DFT results

r2SCAN run on AuGa3La3 in #12 finished: average volume per atom = 26.2 Å^3/atom
r2SCAN run on BiF6Gd in #38 finished: average volume per atom = 13.0 Å^3/atom
r2SCAN+rVV10 run on Rb2K3NaBr6 in C2/m finished: average volume per atom = 35.2 Å^3/atom
r2SCAN+rVV10 run on Mo6SnTe6 in #12 finished: average volume per atom = 26.3 Å^3/atom
r2SCAN+rVV10 run on AuRbS2SeU in #63 finished: average volume per atom = 26.9 Å^3/atom
r2SCAN run on Cu3Pd12Ti in #123 finished: average volume per atom = 14.3 Å^3/atom
r2SCAN+rVV10 run on Na3Y3NpTe8 in R-3m finished: average volume per atom = 33.0 Å^3/atom
r2SCAN run on Bi2Hf3MnZr3 in #189 finished: average volume per atom = 22.2 Å^3/atom